Calculated properties

compound, symmetry, method, lowest zone-center optical phonon frequency (negative if imaginary) [1/cm]
RbVOBr3Cl, #1, r2SCAN+rVV10, 56.29